GdPaO4 [P4/mmm, no. 123] by PBE -> ΔE_f -3.66 eV/atom
NaLiO [P4/nmm, no. 129] by r2SCANh -> ΔE_f -1.66 eV/atom
LiH4BO4 [I-4, no. 82] by r²SCAN -> ΔE_f -1.62 eV/atom; vs expt.: LiH4BO4 (Pbca): formation enthalpy -1627.5 kJ/mol
Cd3ZnTe2Se2 [C2, no. 5] by r²SCAN -> ΔE_f -0.67 eV/atom
Hg2AsCl2 [C2/m, no. 12] by r2SCAN+rVV10 -> ΔE_f -0.60 eV/atom
V2MoCl7 [Cc] by r2SCAN+U+rVV10 -> ΔE_f -1.44 eV/atom
TlHgF2 [P-1, no. 2] by r2SCAN+rVV10 -> ΔE_f -1.60 eV/atom
Bi3O3ClF2 [Pmn2_1, no. 31] by PBE -> ΔE_f -1.62 eV/atom
Cs2BaI4 [I-42d, no. 122] by r²SCAN -> ΔE_f -1.91 eV/atom
Cs3LiSn4 [P-1, no. 2] by r²SCAN -> ΔE_f -0.38 eV/atom
tetragonal Heusler Rh2CoSb by r2SCAN+rVV10 -> ΔE_f -0.26 eV/atom
Cr3V2O10 [C2/m, no. 12] by r2SCAN+U -> ΔE_f -2.26 eV/atom
K2Ag4Se3 [P-4m2, no. 115] by PBE -> ΔE_f -0.45 eV/atom
In2CrTe4 [I4/m, no. 87] by r²SCAN -> ΔE_f -0.39 eV/atom
Sm2Th3O9 [I-4m2] by r²SCAN -> ΔE_f -3.97 eV/atom
Pt5InAs [P4/mmm, no. 123] by PBE -> ΔE_f -0.33 eV/atom
Sr2ScOsO6 [P-1, no. 2] by r²SCAN -> ΔE_f -2.79 eV/atom
CaPt2AuGe [P4/nmm] by PBE -> ΔE_f -0.65 eV/atom
Y2ZnGe [Amm2] by r²SCAN -> ΔE_f -0.75 eV/atom
Eu2Pd4Pt2B [Imm2, no. 44] by r²SCAN -> ΔE_f -0.76 eV/atom
Sc2CoCuGa2 [P2_1/m, no. 11] by PBE -> ΔE_f -0.52 eV/atom
Zr3Pd4Bi4 [P-43m, no. 215] by PBE -> ΔE_f -0.50 eV/atom
Ga2HfS4 [P6_3/mmc, no. 194] by r2SCAN+rVV10 -> ΔE_f -1.22 eV/atom
TaB2 [P63/mmc] by PBE -> ΔE_f -0.67 eV/atom; vs expt.: TaB2 (hexagonal, P6/mmm): formation enthalpy -209.3 kJ/mol